isolated slab with 6 metal-atom layers built from bulk P21/c Hf₀.₅Zr₀.₅O₂ in the (001) orientation, Hf and Zr in alternate planes, 2×1 cell, bare, doped with 2 Lu for Hf and 1 O vacancy per 53 Å² cell, dopants in the middle layers; r²SCAN+rVV10 (remark: not checked against measurements); ECN_av(Lu) 6.2; average Lu bond length 2.196 Å; mean QTAIM charge of Lu 2.11 e; smallest lutetium–lutetium spacing 3.46 Å; minimum distance between Lu and the oxygen vacancy 2.11 Å; average change in the vectors between bonded atoms far from any dopant 0.14 Å